{"compound": "monoclinic Ca2Cs4STe3", "space_group": "Cm, #8", "method": "HSE06", "calculated minimum vertical band gap [eV]": 3.260}
{"compound": "stannite Cu2SiTe4Zn", "system": "+1.2% biaxial strain in the (100) plane", "expt.": "unstrained Cu2SiTe4Zn (stannite, I-42m): band gap 1.47 eV (300 K, direct)", "method": "HSE06", "calculated minimum vertical band gap [eV]": 1.102}
{"compound": "tetragonal Cd4S5Zn", "space_group": "I-4m2, #119", "method": "PBE0", "calculated minimum vertical band gap [eV]": 2.936}
{"compound": "rhombohedral AgF6Na", "space_group": "R-3, #148", "system": "+2% uniaxial strain along [1-100]", "method": "v2-sregTM", "calculated minimum vertical band gap [eV]": 1.805}
{"compound": "Mg3Zn2O5", "space_group": "C2/m", "method": "DD-r2SCANH", "calculated minimum vertical band gap [eV]": 6.338}
{"compound": "rhombohedral Bi2GeSe4", "space_group": "R-3m, #166", "system": "at 1 GPa", "method": "HLE17", "calculated minimum vertical band gap [eV]": 0.913}
{"compound": "Cs2SeI4", "space_group": "I4/mmm", "system": "+2.4% biaxial strain in the (001) plane", "method": "optB88-vdW", "calculated minimum vertical band gap [eV]": 1.413}
{"compound": "rhombohedral AlGa4Sb5", "space_group": "R3m, #160", "expt.": "Al0.2Ga0.8Sb (alloy, F-43m): band gap 0.94 eV (300 K, cast ingot, p-type 8.6e17 to 2.8e18 cm-3, optical)", "method": "optB88-vdW", "remark": "doubtful: the gap is so narrow that the bands may be crossed or inverted", "calculated minimum vertical band gap [eV]": 0.082}
{"compound": "trigonal BaCa2O2SrTe2", "space_group": "P3m1, #156", "method": "B3PW91", "calculated minimum vertical band gap [eV]": 3.152}
{"compound": "monoclinic MgO6Sr5", "space_group": "C2/m, #12", "system": "+2% biaxial strain in the (100) plane", "method": "PBEsol", "calculated minimum vertical band gap [eV]": 3.337}
{"compound": "trigonal Cd2CsKP2", "space_group": "P-3m1, #164", "method": "r2SCAN0", "calculated minimum vertical band gap [eV]": 1.932}
{"compound": "tetragonal CaCu2S4Si", "space_group": "I-42m, #121", "method": "r²SCAN", "calculated minimum vertical band gap [eV]": 2.337}
{"compound": "rhombohedral BiInSe2", "space_group": "R3m, #160", "method": "HISS", "calculated minimum vertical band gap [eV]": 0.833}
{"compound": "trigonal F6MgZn2", "space_group": "P-31m, #162", "system": "at 4 GPa", "method": "HSE06", "calculated minimum vertical band gap [eV]": 7.533}
{"compound": "rhombohedral Ag2Br6CdSn", "space_group": "R3, #146", "method": "PBEsol", "calculated minimum vertical band gap [eV]": 2.211}
{"compound": "rhombohedral Cd3S4Sb2Te2", "space_group": "R-3m, #166", "system": "on the lattice of Ca3Sb2S4Te2", "method": "rVV10", "calculated minimum vertical band gap [eV]": 0.745}